{"compound": "NiZnNI", "space_group": "R3m", "method": "PBE", "calculated band gap [eV]": 0.0}
{"compound": "PtPd2NiSi4", "space_group": "Pm", "method": "LDA", "volume per atom [A^3/atom]": 14}
{"compound": "K2CoSe2", "space_group": "Ibam", "system": "FM", "method": "PBEsol", "total magnetic moment per atom [μ_B/atom]": 0.6}
{"compound": "ZnSnN2 (zinc tin nitride)", "space_group": "R3m", "method": "PBEsol", "remark": "without LO-TO splitting", "maximum zone-center phonon frequency (no LO-TO splitting) [cm-1]": 621}